With HSE06, we obtain for Ba5Bi2Sb (Pbam) a largest magnitude of the magnetisation integrated over one Ba-centred atomic sphere of 0.12 μ_B.

With r²SCAN+U, we obtain for Ca2TiWO6 (P-1) a nearest-neighbour bond length d(Ti–O) of 1.95 Å, a nearest-neighbour bond length d(W–O) of 2.00 Å and a nearest-neighbour bond length d(Ca–O) of 2.34 Å.

With r²SCAN+rVV10, we obtain for TiSb3S8 (R-3m) an absolute value of the nuclear quadrupole coupling constant of antimony of 31.0 MHz and a max. NQR freq. (Sb) of 8.76 MHz.

With r2SCAN, we obtain for Ta5Mn4Rh (P4/mmm) an electric field gradient (EFG) Vzz at rhodium nuclei of -3.84 ×10²¹ V/m² and a η of the EFG at Rh of 0.00.

Calculations on PtNb4S8 (P63/mmc) with r2SCAN (remark: metallic, and in good metals electrons carry most of the heat) yield a K/μ of 1.96, a longitudinal elastic wave velocity (vl) of 5.18 km/s, a shear wave velocity of 2.85 km/s, a Debye sound velocity vD of 3.18 km/s, a ΘD of 360 K and a minimum lattice contribution to the thermal conductivity of 0.87 W/m-K.

With r2SCAN, we obtain for Co3B (tricobalt boride) (Cmcm) a bare Drude plasma energy of 5.24 eV, a minimum unscreened ħω_p over polarizations of 4.56 eV, a lowest volume plasmon energy Ep of 16.63 eV, a −ε1/ε2 at 633 nm of 0.14, an absorptance averaged over the solar spectrum in the opaque limit of 38 % and a VLT (10 nm film) of 23 %.

Calculations on Pd2VSe3 (P2_1/m) with r²SCAN+rVV10 yield a Pd 4d PDOS at EF (states/eV/Pd atom) of 0.58, a V 3d PDOS at EF (states/eV/V atom) of 0.67 and a Se 4p PDOS at EF (states/eV/Se atom) of 0.53.

With r2SCAN, we obtain for YCr2C2 (Fddd) an average Bader volume of Y of 14.0 Å³, an average Bader volume of Cr of 10.0 Å³ and an average Bader volume of C of 13.3 Å³.

Calculations on CaSn(CO3)2 (R-3) with r2SCAN yield an effective mass of electrons in the (001) plane of 0.96 mₑ and an electron m* (∥ c) of 6.3 mₑ.

Calculations on Ni3RhPd (P-1) with r2SCAN yield a rhodium site moment of 0.88 μ_B and a palladium site moment of 0.32 μ_B.

Calculations on FePt3 (C2/m) with r2SCAN yield an electric field gradient (EFG) Vzz at iron nuclei of 3.74 ×10²¹ V/m² and a η of the EFG at Fe of 0.67.

With r²SCAN+rVV10, we obtain for Cs2HgGaI3 (Immm) an interband contribution to ε2 at 3 eV of 1.5 and an interband contribution to ε2 at 5 eV of 3.2.

Calculations on ZrTa4Nb (P-3m1) with r2SCAN yield a plasma energy of 6.48 eV, a Fermi-surface rms average of vF of 4.68 ×10⁵ m/s, a ρ0 × λ of 6.04 ×10⁻¹⁶ Ω m², a ħω_p,min of 6.29 eV, a plasma frequency along the direction where it is highest of 6.85 eV and a best-axis ρλ of 5.76 ×10⁻¹⁶ Ω m².

With r2SCAN, we obtain for Ti2IrCu (P4/mmm) an absolute value of the nuclear quadrupole coupling constant of copper of 10.0 MHz and a max. NQR freq. (Cu) of 5.01 MHz.

With r2SCAN, we obtain for La2PtP2 (P63/mmc) a V/N of 23.8 A^3/atom.

Calculations on PdSe2 (palladium diselenide) (R-3m) with r²SCAN+rVV10 yield a L* value of 79, an a* value of 0.00, a yellowness (b*) of -2 and a chroma in the CIE L*a*b* colour space of 2.

With r2SCAN, we obtain for Hf2CrIn (P4/mmm) a bare Drude plasma energy of 3.20 eV, a minimum unscreened ħω_p over polarizations of 1.90 eV, a lowest volume plasmon energy Ep of 15.68 eV, an absorptance averaged over the solar spectrum in the opaque limit of 48 %, a VLT (10 nm film) of 18 % and an energy width ΔE of the hyperbolic window of 0.00 eV.

Calculations on TmCoC (P4_2/mmc) with r2SCAN yield a V/N of 14.6 A^3/atom.

Calculations on Mg5AlSn4 (P4/mmm) with r2SCAN yield a dip position in the reflection spectrum of 390 nm and a reflectivity at the dip of 72 %.

Calculations on NdPmAl2O6 (Imm2) with r²SCAN shifted to the HSE06 gap yield a n (E ∥ a, λ = 589 nm) of 2.01, a refractive index nb at 589 nm of 1.99 and a nc(589 nm) of 2.04.

Calculations on CsK2TiBr6 (P1) with r²SCAN+U+rVV10 yield an energy above the hull (EAH) of 77 meV/atom and a ρ of 3.25 g/cm^3.

Calculations on Y6PtAs2S3 (C2/m) with r2SCAN yield an interband contribution to ε2 at 3 eV of 5.7 and an interband contribution to ε2 at 5 eV of 7.6.

With r²SCAN+rVV10, we obtain for HfNb2Se6 (C2/m) a calculated band-gap energy (incl. SOC) of 0.00 eV.

Calculations on Fe2AuBr8 (C2/m) with HSE06 yield a calculated energy band gap of 1.10 eV.

Calculations on NaAgPuI6 (P312) with r²SCAN+U yield an E_form of -0.99 eV atom⁻¹.

With r2SCAN, we obtain for ZnTiAs2O6 (Pm) an energy above the hull (EAH) of 75 meV/atom, an E_coh per atom of 4.80 eV atom⁻¹ and a ρ of 4.38 g/cm^3.

With HSE06, we obtain for ScPd6Bi (P4/mmm) a calculated energy band gap of 0.00 eV.

With r2SCAN, we obtain for Ba2Ni3As4 (Fmmm) an energy width ΔE of the hyperbolic window of 0.41 eV and a mean interband ε″ (800–2500 nm) of 3.8.

Calculations on Pd4Cu5Al (P-1) with r2SCAN yield a D(EF) of 0.26 per eV per atom.

With r²SCAN+rVV10, we obtain for Pt2IrTe6 (P-31m) a Pt 5d PDOS at EF (states/eV/Pt atom) of 0.077, an Ir 5d PDOS at EF (states/eV/Ir atom) of 0.12, a Te 5s PDOS at EF (states/eV/Te atom) of 0.008 and a Te 5p PDOS at EF (states/eV/Te atom) of 0.19.

Calculations on KSe2Br4 (P1) with r²SCAN+rVV10 yield an energy above the hull (EAH) of 70 meV/atom, an E_coh per atom of 2.36 eV atom⁻¹ and a ρ of 3.64 g/cm^3.

With r2SCAN, we obtain for LaAuO3 (P2_1/m) an average Bader volume of La of 19.2 Å³, an average Bader volume of Au of 18.6 Å³ and an average Bader volume of O of 13.7 Å³.